Within SevenNet-l3i5 (machine-learned potential), Ni substituting for Pd (12-fold site) in Pd5HgAs in P4/mmm (1 in 20) is found to have a substitution energy of 0.49 eV.
A Hf-for-Ti substitution (next to 6 Ge, 4 Si, 2 Ti and 2 W) in Ge4Si4Ti3W in P2 (1 out of 6) was studied in DFT (r2SCAN), where its substitution energy equals 0.17 eV.